Mg3P2 [Ia-3], (111) surface by r2SCAN -> VBM depth below vacuum 4.45 eV
chalcopyrite N2SiZn by r2SCAN -> cell volume per atom 10.2 Å³ per atom